DFT results

CdRh2O4 (Fd-3m) by DFT (r2SCAN) -> electron effective mass m* 0.55 mₑ
Ag6InSn (Pmm2), +0.5% biaxial strain in the (100) plane by DFT-PBE -> average DOS within approximately ±0.2 eV of the Fermi level 0.317 states/eV per atom, E_strained − E_unstrained 0.340 meV/atom, mean biaxial stress (tension positive) 0.546 GPa
CoPtAl2 (Fm-3m), on the lattice of CoNiAl2 by DFT-PBE -> elastic-constant Debye temperature T_D 453.7 K
ordered LiIn0.5Al0.5Se2 (I-4) by PET-MAD-S 1.6 (machine-learned potential) -> elastic stiffness constant C44 26.26 GPa, Poisson's ratio ν_H in the Hill approximation 0.289, aggregate compressional wave velocity V_P 3.871 km/s, aggregate shear-wave velocity V_S 2.110 km/s, elastic-constant Debye temperature T_D 240.4 K